{"compound": "Lu4HfN4", "space_group": "I4/m", "method": "PET-OMat-S (machine-learned potential)", "volume [Å³ per atom]": 15}
{"compound": "Sr2PbSnO6", "space_group": "P2_1/c", "system": "Sb at the Pb position, sublattice concentration 1/4", "method": "GGA-PBEsol", "substitution energy [eV]": -2.0}
{"compound": "Pb2CdSeTe2", "space_group": "Imm2", "system": "(010) surface plane, 9.3 Å slab", "method": "HSE06", "remark": "doubtful: it includes the strain energy of another functional's geometry", "surface energy [J/m²]": 0.2}
{"compound": "KLiS", "space_group": "P6_3/mmc", "system": "(11-20) surface plane, 4.2 Å slab", "method": "BEEF-vdW", "surface energy [J/m²]": 0.4}
{"compound": "Nb5Ni4P4", "space_group": "P-1", "system": "Co at the Ni position, sublattice concentration 1/8", "method": "PET-OMat-S (machine-learned potential)", "substitution energy [eV]": 0.2}
{"compound": "RuAl2", "space_group": "I4/mmm", "system": "(001) surface, 16.8 Å film", "method": "GGA-PBEsol", "work function [eV]": 3.1}
{"compound": "HfTi2Sb", "space_group": "Cmcm", "system": "(010) surface plane, 10.0 Å slab", "method": "HSE06", "remark": "doubtful: it includes the strain energy of another functional's geometry", "surface energy [J/m²]": 1.7}
{"compound": "Cd2HgS3", "space_group": "P3m1", "method": "HSE06@PBE", "calculated widest gap near the Fermi level [eV]": 1.286, "calculated gap between filled and empty levels [eV]": 1.286}
{"compound": "WMo2S4Te2", "space_group": "Cm", "method": "HISS+SOC", "calculated smallest direct gap [eV]": 1.871, "hole mass (harmonic mean over directions) [m_e]": 0.879}
{"compound": "Li4Ta7Nb5O32", "space_group": "P1", "method": "r²SCAN", "static dielectric constant": 30}
{"compound": "AlB2-type TiB2", "space_group": "P6/mmm", "system": "Br at the B position, sublattice concentration 1/16", "method": "optB88-vdW", "remark": "doubtful: it includes the strain energy of another functional's geometry", "substitution energy [eV]": 9.7}
{"compound": "KAsF6", "space_group": "R-3m", "system": "(11-20) surface plane, 7.5 Å slab", "method": "r2SCAN+D3(BJ)-ATM", "ionization potential [eV]": 10.1}
{"compound": "AcIrH6", "space_group": "R-3m", "method": "GGA-PBEsol", "lattice constant a [Å]": 4.760, "lattice constant c [Å]": 11.91}
{"compound": "Au12Cu3Zn", "space_group": "P4/mmm", "method": "GGA-PBEsol", "remark": "doubtful", "density of states within about 0.4 eV of the Fermi level [states/eV per atom]": 0.319}
{"compound": "YAuIn", "space_group": "P31m", "system": "neutral Y antisite on the In site, 27-atom host supercell", "method": "r²SCAN", "density of states within about 0.4 eV of the Fermi level [states/eV per atom]": 0.423}
{"compound": "MgSnAt4", "system": "neutral missing Sn atom in a sheet, 36-atom host supercell", "method": "r²SCAN", "height between the outermost atoms [Å]": 3.671, "mean outward shift of the defect site's first shell of neighbours [Å]": -0.062, "largest shift of a host atom [Å]": 0.184}